DFT results

Formula, Space group, Case, Functional, Remark, Result, observed
PtWTa2Si4, #6, uniaxial strain ε = -0.75% along [010], DFT-PBEsol, -, density of states within about 0.2 eV of the Fermi energy 0.582 states/eV per atom, -
AgF2 (argentic fluoride), #136, -, PET-MAD-S 1.6 (machine-learned potential), doubtful: it includes the strain energy of another functional's geometry, ΔE_f -1.28 eV per atom, AgF2 (distorted rutile type): formation enthalpy -365 kJ/mol
MnNaH3, #221, -, DFT-PBEsol, not the ground state, lattice parameter a 3.693 Å; crystallographic density D_x 2.669 g/cm³; average nearest-neighbor distance ⟨d_NN⟩ 1.999 Å; shortest H–neighbor distance in the first coordination shell 1.846 Å; longest center-to-vertex distance in the H coordination polyhedron 1.846 Å, -
YTaO4, I-4m2, "+2.4% biaxial strain in the (001) plane, other dimensions held", DFT-PBEsol, -, calculated E_gap 2.35 eV, "YTaO4 (phase not stated): optical gap 5.1 eV (undoped, absorption and luminescence spectra)"